DFT results

DFT-r2SCAN predicts that a Sn_Na center in NaCl-type NaH (1/16 substitution) has a substitution energy E_sub of 3.7 eV. DFT-PBEsol predicts that the (001) orthorhombic CrB surface (4.3 Å thick) has a WF of 4.7 eV. In the lab, CrB (Cmcm) shows a work function of 3 eV (thermionic emission). DFT-PBEsol predicts that PbSnO3 [R3c] has an a-axis lattice constant of 5.775 Å and a lattice parameter c of 14.09 Å. DFT-PBEsol gives KNa5Sb2O8 [P2] a ΔEf of -1.7 eV/atom. PBE0@PBE gives ordered Ge0.25Si0.75O2 [Cmmm] a calculated widest gap in the density of states around EF of 6.851 eV and a calculated gap between the highest occupied and lowest unoccupied levels of 6.851 eV. DFT-r2SCAN gives the (110) InP surface (8.4 Å thick) (remark: doubtful: it includes the strain energy of another functional's geometry) a surface energy per unit area of 0.7 J m⁻². Measurements on it find a surface energy of 0.86 J/m² (single crystal, (110) face, indentation bend fracture). revPBE+D3 gives the (100) HgCd2SeTe2 surface [I-4m2] (6.9 Å thick) an electron affinity of 4.0 eV. MACE-MPA-0 (machine-learned potential) predicts that a neutral B_S center (site 1 of 4) in BaB2S4 [Cc] (28-atom simulation cell, with respect to the elemental phases) has an energy of formation of 2.7 eV. DFT-PBE gives the (100) D022 TaPd3 surface [I4/mmm] (3.9 Å thick) an electronic density of states near the Fermi level (within about 0.2 eV) of 1.138 states/eV per atom. DFT-PBEsol predicts that a Bi_Sn center (next to 1 Ge and 3 Si) in ordered Sn0.5Ge0.25Si0.25 [R3m] (1/14 substitution) has an a-axis lattice constant of 4.295 Å, a lattice parameter c of 21.18 Å, an average nearest-neighbor distance at the 4-coordinate dopant site of 2.742 Å and a lattice volume change on a per-atom basis of 1.597 %. HSE06@PBE predicts that the (010) ordered Sn0.5Ge0.5O2 surface [Cmmm] (10.0 Å thick) has an E_vac − E_VBM of 8.5 eV. WC predicts that MgTiO3 [C2/m] has a harmonic average of the effective mass of holes over crystal directions of 2.073 m_e.